Compound & System & Functional & Remark & Result \\
\hline
polar o-ZrO$_{2}$ with 3.12% of the cations replaced by Sr and 1.56% of the O sites left vacant as compensation & (111) thin film, in-plane biaxial strain +3%, one Zr$_{31}$SrO$_{63}$ quasirandom supercell, homogeneous ferroelectric switching along the Pbcm path in which O²⁻ penetrates the cation planes & LDA & not checked against measurements & transition-state energy for polarization switching, relative to the initial polar state 153.1 meV per formula unit; energy difference between the reversed and initial states at fixed dopant positions -2.7 meV per formula unit; ½ΔP on switching, c-axis component 79.8 μC/cm² \\
AlN (wurtzite), Sc content 25% of cation sites & (0001) layer under equibiaxial strain of -1%, one Al$_{36}$Sc$_{12}$N$_{48}$ special quasi-random cell, domain-wall-free polarity inversion through the h-BN-like layered structure & HSE06 on r2SCAN+rVV10 geometries & not checked against measurements & transition-state energy for polarization switching, relative to the initial polar state 353.1 meV per formula unit \\
cation-codoped polar orthorhombic ZrO$_{2}$ containing La (12.5% of cation sites) and Ta (12.5% of cation sites) & zero stress, single Zr$_{24}$La$_{4}$Ta$_{4}$O$_{64}$ SQS cell, homogeneous polarization switching with polar and spacer layers interchanged & r²SCAN & not checked against measurements; the polar phase is strongly distorted & transition-state energy for polarization switching, relative to the initial polar state 13.5 meV per formula unit; energy difference between the reversed and initial states at fixed dopant positions -1.2 meV per formula unit; ½ΔP on switching, c-axis component 33.4 μC/cm² \\
nonstoichiometric wurtzite-type ZnO in which 4.17% of the oxygen positions are left empty and uncompensated & zero stress, Zn$_{48}$O$_{46}$ supercell, homogeneous polarization switching via the layered hexagonal phase & r²SCAN & not checked against measurements & transition-state energy for polarization switching, relative to the initial polar state 129.9 meV per formula unit; energy difference between the reversed and initial states at fixed dopant positions -0.1 meV per formula unit; ½ΔP on switching, c-axis component 85.6 μC/cm² \\
polar orthorhombic Hf$_{0.5}$Zr$_{0.5}$O$_{2}$ (S.G. 29, Pca21), 3.12% O site vacancies, uncompensated & zero stress, one Hf$_{16}$Zr$_{16}$O$_{62}$ SQS supercell, best unconstrained minimum-energy path found for switching 32 f.u. & HSE06 on r2SCAN+rVV10 geometries & not checked against measurements; a path that begins at a vacancy wasn't tried & transition-state energy for polarization switching, relative to the initial polar state 63.8 meV per formula unit \\
polar o-HfO$_{2}$ with 6.25% of the cations replaced by Sr and 3.12% of the O sites left vacant as compensation & zero stress, single Hf$_{30}$Sr$_{2}$O$_{62}$ SQS cell, homogeneous polarization switching with polar and spacer layers interchanged & LDA & not checked against measurements & transition-state energy for polarization switching, relative to the initial polar state 66.5 meV per formula unit; energy difference between the reversed and initial states at fixed dopant positions 57.8 meV per formula unit; ½ΔP on switching, c-axis component 46.6 μC/cm² \\
AlN (wurtzite), Y content 16.7% of cation sites & (0001) layer under equibiaxial strain of -2%, one Al$_{40}$Y$_{8}$N$_{48}$ special quasi-random cell, domain-wall-free polarity inversion through the h-BN-like layered structure & r²SCAN & not checked against measurements & transition-state energy for polarization switching, relative to the initial polar state 532.2 meV per formula unit; energy difference between the reversed and initial states at fixed dopant positions 7.2 meV per formula unit \\
polar orthorhombic (Pca21) ZrO2 with Ca on 3.12% of the cation sites and Ta on 6.25% of the cation sites & stress-free, one quasi-random Zr29Ta2CaO64 cell, uniform polarization reversal through the tetragonal structure & r2SCAN+rVV10 & not checked against measurements & transition-state energy for polarization switching, relative to the initial polar state 41.0 meV per formula unit; energy difference between the reversed and initial states at fixed dopant positions -3.2 meV per formula unit; ½ΔP on switching, c-axis component 53.8 μC/cm² \\
cation-codoped polar orthorhombic HfO$_{2}$ containing Sc (6.25% of cation sites) and Nb (6.25% of cation sites) & zero external stress, single Hf$_{28}$Sc$_{2}$Nb$_{2}$O$_{64}$ SQS cell, concerted ferroelectric switching by O migration across the cation layers via Pbcm & GGA-PBEsol & not checked against measurements & transition-state energy for polarization switching, relative to the initial polar state 158.3 meV per formula unit; energy difference between the reversed and initial states at fixed dopant positions 1.2 meV per formula unit; ½ΔP on switching, c-axis component 67.7 μC/cm² \\
GaN (wurtzite), Gd content 8.33% of cation sites & (0001) epitaxial film, -2% biaxial strain, alloy modeled by one Ga$_{44}$Gd$_{4}$N$_{48}$ SQS, polarization reversal of 48 formula units along the lowest path found without constraints & LDA & not checked against measurements & transition-state energy for polarization switching, relative to the initial polar state 107.8 meV per formula unit \\
GaN (wurtzite), Lu content 16.7% of cation sites & stress-free, one Ga$_{40}$Lu$_{8}$N$_{48}$ SQS, homogeneous ferroelectric reversal along the path through the layered-hexagonal nonpolar reference & GGA-PBEsol & not checked against measurements & transition-state energy for polarization switching, relative to the initial polar state 329.8 meV per formula unit; energy difference between the reversed and initial states at fixed dopant positions 1.3 meV per formula unit; ½ΔP on switching, c-axis component 123.1 μC/cm² \\
polar orthorhombic (Pca21) HfO2 with Zr on 75% of the cation sites, with the dopants filling adjacent cation planes in turn, normal to the polar phase's c axis & stress-free, Zr24Hf8O64 cell, uniform polarization reversal with oxygen crossing the cation planes, through Pbcm & r²SCAN & not checked against measurements & transition-state energy for polarization switching, relative to the initial polar state 152.4 meV per formula unit; energy difference between the reversed and initial states at fixed dopant positions 0.0 meV per formula unit; ½ΔP on switching, c-axis component 68.2 μC/cm² \\
polar o-ZrO$_{2}$ with 3.12% of the cations replaced by Mg and 1.56% of the O sites left vacant as compensation & (001) thin film, in-plane biaxial strain +1%, one Zr$_{31}$MgO$_{63}$ quasirandom supercell, homogeneous ferroelectric switching with the path passing through the tetragonal polymorph & LDA & not checked against measurements & transition-state energy for polarization switching, relative to the initial polar state 30.9 meV per formula unit; energy difference between the reversed and initial states at fixed dopant positions 6.8 meV per formula unit; ½ΔP on switching, c-axis component 49.2 μC/cm² \\
Pca2₁ ZrO$_{2}$ with 6.25% Ge on the cation sites & (001) epitaxial film, 0% biaxial strain, alloy modeled by one Zr$_{30}$Ge$_{2}$O$_{64}$ SQS, polarization reversal of 32 formula units along the lowest path found without constraints & r2SCAN+rVV10 & not checked against measurements & transition-state energy for polarization switching, relative to the initial polar state 6.5 meV per formula unit \\
Pca2₁ ZrO$_{2}$ with 6.25% Ti on the cation sites & (111) thin film, in-plane biaxial strain +1%, one Zr$_{30}$Ti$_{2}$O$_{64}$ quasirandom supercell, homogeneous ferroelectric switching with the path passing through the tetragonal polymorph & HSE06 on r2SCAN+rVV10 geometries & not checked against measurements & transition-state energy for polarization switching, relative to the initial polar state 37.2 meV per formula unit \\
GaN (wurtzite), Sc content 50% of cation sites & (0001) layer under equibiaxial strain of +3%, one Ga$_{24}$Sc$_{24}$N$_{48}$ special quasi-random cell, domain-wall-free polarity inversion through the h-BN-like layered structure & r²SCAN & not checked against measurements & transition-state energy for polarization switching, relative to the initial polar state 72.2 meV per formula unit; energy difference between the reversed and initial states at fixed dopant positions 2.2 meV per formula unit \\
polar orthorhombic (Pca21) HfO2 with Bi on 6.25% of the cation sites and compensating vacancies on 1.56% of the O sites & stress-free, one quasi-random Hf30Bi2O63 cell, lowest unconstrained path found for polarization reversal in 32 formula units & HSE06 on r2SCAN+rVV10 geometries & not checked against measurements & transition-state energy for polarization switching, relative to the initial polar state 63.4 meV per formula unit \\
Pca2₁ Hf$_{0.5}$Zr$_{0.5}$O$_{2}$ with 6.25% Ti on the cation sites & (111)-oriented film at -3% epitaxial strain, biaxial, one Hf$_{15}$Zr$_{15}$Ti$_{2}$O$_{64}$ special quasirandom structure, uniform switching in which polar layers become spacers and vice versa & LDA & not checked against measurements & transition-state energy for polarization switching, relative to the initial polar state 32.9 meV per formula unit; energy difference between the reversed and initial states at fixed dopant positions -0.5 meV per formula unit; ½ΔP on switching, c-axis component 63.7 μC/cm² \\
polar o-Hf$_{0.5}$Zr$_{0.5}$O$_{2}$ with 3.12% of the cations replaced by Ca and 1.56% of the O sites left vacant as compensation & (001)-oriented film at -1% epitaxial strain, biaxial, one Zr$_{16}$Hf$_{15}$CaO$_{63}$ special quasirandom structure, uniform switching in which polar layers become spacers and vice versa & LDA & not checked against measurements & transition-state energy for polarization switching, relative to the initial polar state 52.0 meV per formula unit; energy difference between the reversed and initial states at fixed dopant positions 22.4 meV per formula unit; ½ΔP on switching, c-axis component 54.3 μC/cm² \\
layered Sr-doped Pca2₁ HfO$_{2}$, Sr on 6.25% of cation sites filling adjacent cation planes ⊥ b in turn, with compensating vacancies on 3.12% of O sites & Hf$_{30}$Sr$_{2}$O$_{62}$ cell at zero stress, most favorable ferroelectric switching path found without constraints in 32 formula units & r²SCAN & not checked against measurements; may be too low & transition-state energy for polarization switching, relative to the initial polar state 46.1 meV per formula unit \\
Al$_{0.83}$Sc$_{0.17}$N (wurtzite), Lu content 2.08% of cation sites & zero stress, one Al$_{39}$Sc$_{8}$LuN$_{48}$ SQS supercell, best unconstrained minimum-energy path found for switching 48 f.u. & HSE06 on r2SCAN+rVV10 geometries & not checked against measurements & transition-state energy for polarization switching, relative to the initial polar state 75.0 meV per formula unit \\
wurtzite-structure GaN & (0001) film with ε$_{xx}$ = ε$_{yy}$ = -2% in the film plane, all dipoles reversed together via the layered hexagonal structure & HSE06 on r2SCAN+rVV10 geometries & not checked against measurements & transition-state energy for polarization switching, relative to the initial polar state 693.9 meV per formula unit \\
Pca2₁ Hf$_{0.5}$Zr$_{0.5}$O$_{2}$ with 9.38% Ge on the cation sites & zero stress, single Zr$_{15}$Hf$_{14}$Ge$_{3}$O$_{64}$ SQS cell, homogeneous polarization switching with polar and spacer layers interchanged & r2SCAN+rVV10 & not checked against measurements; the band's highest image may be no saddle; another path to the same state is lower & transition-state energy for polarization switching, relative to the initial polar state 37.8 meV per formula unit \\
wurtzite Al0.67Sc0.33N with Y on 4.17% of the cation sites & stress-free, one quasi-random Al30Sc16Y2N48 cell, lowest unconstrained path found for polarization reversal in 48 formula units & GGA-PBEsol & not checked against measurements & transition-state energy for polarization switching, relative to the initial polar state 57.0 meV per formula unit \\